{"formula": "yttrium iron boride YFeB", "sg": "No. 129", "xc": "r2SCAN+rVV10", "volume [Å³/atom]": 15.7}
{"formula": "calcium manganese oxide Ca4Mn3O7", "sg": "No. 146", "case": "double counting: following, kelvin: 600", "xc": "PBEsol+DMFT at 600 K", "magnetic-ion PDOS normalized to the total DOS at the poorer DMFT gap edge (0 when the gap is absent or determined by a wide band) [%]": 0.0}
{"formula": "Ba1 Fe2 N1 O3 Rb1", "sg": "No. 2", "xc": "r2SCAN meta-GGA", "E_form [eV per atom]": -1.60}
{"formula": "gadolinium scandium boride GdScB4", "sg": "No. 191", "xc": "r2SCAN meta-GGA", "E_form [eV per atom]": -0.70}
{"formula": "Mn2 S1 Se1", "sg": "No. 160", "xc": "HSE06 hybrid DFT", "calculated energy band gap [eV]": 3.05}
{"formula": "lanthanum aluminum oxide LaAlO3", "sg": "No. 140", "expt.": "La2Al2O6 (R-3c): formation enthalpy -3588 kJ/mol (298 K)", "xc": "DFT (PBE)", "E_form [eV per atom]": -3.27}
{"formula": "yttrium iron aluminum oxide Y2FeAlO6", "sg": "No. 14", "xc": "r2SCAN+U", "E_form [eV per atom]": -3.28}
{"formula": "beta-Ag2Te", "expt.": "density 8.4 g/cm³ (hessite, monoclinic, specific gravity of mineral)", "xc": "DFT (PBEsol)", "mass density [g/cm³]": 8.31, "DOS at the Fermi level [per eV per atom]": 0.02}
{"formula": "RuOF", "sg": "Pmn21", "xc": "a test of r2SCAN's magnetic order (no splitting calculated)", "HSE06-calculated average altermagnetic (AM) splitting of opposite-spin bands [eV]": 0.000}
{"formula": "CaCdB2O5", "sg": "P-1", "xc": "r2SCAN meta-GGA", "volume [Å³/atom]": 11.9}
{"formula": "titanium niobium aluminum telluride Ti4NbAlTe2", "sg": "No. 12", "xc": "r2SCAN meta-GGA", "volume [Å³/atom]": 17.8}
{"formula": "cesium rubidium zirconium fluoride CsRbZrF6", "sg": "No. 216", "xc": "DD-r2SCANH with spin-orbit coupling", "energy by which the lowest direct gap exceeds the band gap with the DD-r2SCANH functional [eV]": 0.00}